Formula & Symmetry & System & Method & Formation energy [eV] \\
\hline
orthorhombic ordered Sc$_{0.5}$In$_{0.5}$N & Amm2 & neutral missing indium atom (site 2 of 3), 24-atom cell, from the pure elements & MACE-MPA-0+D3(BJ) (machine-learned potential) & 3.61 \\
tetragonal AgPdRb$_2$F$_6$ & I4/mmm & neutral missing rubidium atom, 30-atom cell, from the pure elements & PET-MAD-S 1.6 (machine-learned potential) & 4.10 \\